* Se1 Ta1 Te1 (P3m1, no. 156): r²SCAN+rVV10 shortest Ta–Se bond length 2.60 Å, shortest Ta–Te bond length 2.79 Å
* Ag2 In1 Se3 (Fdd2, no. 43): r²SCAN+rVV10 shortest Ag–Se bond length 2.56 Å, shortest In–Se bond length 2.58 Å
* Pd8 Pt4 Y1 (I4/mmm, no. 139): r2SCAN shortest Pd–Pt bond length 2.63 Å, shortest Y–Pd bond length 3.12 Å
* Ag1 As1 Sr1 (P63/mmc, no. 194): r2SCAN shortest Ag–As bond length 2.62 Å, shortest Sr–Ag bond length 3.35 Å
* Au1 Ca2 Zn6 (P-3m1, no. 164): r2SCAN Zn–Zn nearest-neighbor distance 2.57 Å, shortest Au–Zn bond length 2.69 Å, shortest Ca–Zn bond length 3.08 Å
* Rh2AuIn (P4/mmm): r2SCAN shortest Rh–Au bond length 2.75 Å, shortest Rh–In bond length 2.75 Å
* NbMnFe (Imma): r2SCAN Fe–Fe nearest-neighbor distance 2.43 Å, Mn–Mn nearest-neighbor distance 2.45 Å, shortest Nb–Mn bond length 2.86 Å
* Mg2InAlF8 (C2/m): r2SCAN shortest Al–F bond length 1.77 Å, shortest Mg–F bond length 1.92 Å, shortest In–F bond length 2.66 Å
* In1 Mg1 Sc1 (P63/mmc, no. 194): r2SCAN shortest Sc–In bond length 2.89 Å, Mg–Mg nearest-neighbor distance 3.06 Å
* KZn2TlSb2 (P-3m1): r²SCAN+rVV10 shortest Zn–Sb bond length 2.60 Å, shortest Zn–Tl bond length 3.53 Å, shortest K–Sb bond length 3.67 Å
* Ba4PtSBr2 (P2/m): r²SCAN+rVV10 shortest Ba–Pt bond length 3.07 Å, shortest Ba–S bond length 3.14 Å, shortest Ba–Br bond length 3.42 Å
* Ca1 F5 Ru1 (C2/c, no. 15): r2SCAN shortest Ru–F bond length 1.96 Å, shortest Ca–F bond length 2.20 Å